Relaxed structures from a DFT study of the gas-phase protolysis Nb(N(CH3)2)5 + N2H4 → Nb(N(CH3)2)4(NH2NH) + HN(CH3)2

They can include metastable forms and fragments. Learned potentials proposed many of the starting structures.

A free molecule (8 C, 27 H, 6 N and 1 Nb atoms, singlet), relaxed in ωB97X-D3(BJ):
42
pbc="F F F"
Nb -0.013 -0.103 0.294
C -0.059 -1.648 -2.383
H 0.518 -1.326 -3.273
H -0.22 -2.739 -2.482
H -1.038 -1.153 -2.402
N 0.656 -1.325 -1.159
C 1.94 -2.011 -1.145
H 2.481 -1.808 -0.214
H 1.803 -3.107 -1.234
H 2.574 -1.694 -1.997
C -3.076 0.293 -0.204
H -3.764 0.073 -1.045
H -2.733 1.332 -0.301
H -3.69 0.22 0.723
N -1.948 -0.613 -0.189
C -2.389 -1.988 -0.102
H -3.091 -2.249 -0.919
H -2.924 -2.197 0.852
H -1.531 -2.675 -0.161
C -0.388 2.987 0.393
H 0.377 3.734 0.104
H -1.38 3.449 0.212
H -0.285 2.801 1.469
N -0.221 1.763 -0.353
C -0.25 1.984 -1.788
H 0.546 2.688 -2.103
H -1.22 2.41 -2.112
H -0.1 1.043 -2.335
C 2.512 -0.413 2.241
H 2.965 0.376 2.876
H 3.341 -1.086 1.939
H 1.795 -0.987 2.842
N 1.847 0.159 1.09
C 2.785 0.968 0.327
H 3.2 1.791 0.942
H 2.304 1.415 -0.554
H 3.643 0.364 -0.03
N -0.406 -0.91 2.167
H -1.165 -1.579 2.239
N -0.939 0.413 2.312
H -0.508 0.891 3.094
H -1.949 0.458 2.37

The products' complex (10 C, 34 H, 7 N and 1 Nb atoms, singlet), relaxed in ωB97X-D3(BJ):
52
pbc="F F F"
Nb -0.242 -0.052 0.142
C 0.083 -2.199 -2.179
H 1.141 -2.048 -1.934
H -0.037 -2.073 -3.275
H -0.177 -3.257 -1.96
N -0.757 -1.275 -1.444
C -2.119 -1.383 -1.939
H -2.796 -0.748 -1.354
H -2.189 -1.088 -3.007
H -2.496 -2.425 -1.876
C 1.676 -2.318 0.591
H 2.328 -2.884 -0.103
H 2.098 -2.437 1.61
H 0.689 -2.796 0.583
N 1.588 -0.915 0.225
C 2.902 -0.328 0.135
H 3.486 -0.513 1.059
H 3.494 -0.749 -0.704
H 2.838 0.759 0.004
C -1.822 -0.647 2.707
H -1.394 0.332 2.943
H -1.567 -1.35 3.523
H -2.927 -0.553 2.696
N -1.334 -1.131 1.426
C -1.913 -2.437 1.156
H -3.017 -2.381 1.073
H -1.522 -2.856 0.222
H -1.684 -3.141 1.979
C 1.452 0.869 -2.662
H 1.615 1.611 -3.465
H 0.917 0.008 -3.076
H 2.433 0.53 -2.304
N 0.672 1.439 -1.56
C 1.233 2.714 -1.1
H 0.513 3.21 -0.442
H 2.156 2.551 -0.526
H 1.463 3.383 -1.95
C 1.283 0.874 2.67
H 0.807 0.902 3.673
H 2.152 1.562 2.715
H 1.653 -0.145 2.509
N 0.339 1.259 1.634
C -0.184 2.57 1.958
H -0.681 2.577 2.952
H 0.62 3.332 2.009
H -0.922 2.89 1.211
N -2.062 2.026 -1.456
H -2.351 2.965 -1.197
H -2.811 1.613 -2.006
N -1.795 1.236 -0.311
H -0.262 1.665 -1.92
H -2.569 1.254 0.346

The reactants' complex (10 C, 34 H, 7 N and 1 Nb atoms, singlet), relaxed in ωB97X-D3(BJ):
52
pbc="F F F"
Nb -0.014 -0.064 -0.108
C -3.092 0.563 -0.492
H -3.653 0.563 -1.449
H -3.834 0.338 0.304
H -2.711 1.58 -0.331
N -2.009 -0.396 -0.502
C -2.538 -1.731 -0.72
H -3.298 -2.008 0.04
H -1.734 -2.478 -0.687
H -3.038 -1.807 -1.706
C 2.645 1.5 0.13
H 2.164 1.939 -0.753
H 3.623 1.084 -0.186
H 2.868 2.314 0.85
N 1.805 0.468 0.717
C 2.504 -0.14 1.836
H 3.389 -0.718 1.5
H 1.841 -0.812 2.393
H 2.886 0.626 2.543
C -0.092 -1.118 -2.985
H 0.021 -2.193 -3.228
H -1.154 -0.916 -2.802
H 0.22 -0.546 -3.881
N 0.713 -0.754 -1.831
C 2.12 -0.968 -2.121
H 2.306 -2.016 -2.428
H 2.46 -0.319 -2.952
H 2.739 -0.754 -1.242
C -0.719 2.244 -1.958
H -1.625 2.884 -1.962
H 0.072 2.8 -2.503
H -0.954 1.343 -2.538
N -0.295 1.906 -0.613
C -0.135 3.095 0.185
H 0.486 3.852 -0.334
H 0.368 2.87 1.136
H -1.104 3.595 0.412
C 1.072 -2.75 0.783
H 1.816 -2.381 0.066
H 1.608 -2.992 1.721
H 0.662 -3.7 0.385
N 0.014 -1.777 0.992
C -0.871 -2.203 2.052
H -0.462 -1.992 3.06
H -1.061 -3.292 1.994
H -1.854 -1.715 1.968
N -0.17 1.099 3.082
H -0.492 1.913 3.595
H 0.748 1.294 2.699
N -1.021 0.833 1.97
H -1.498 1.665 1.639
H -1.725 0.168 2.261
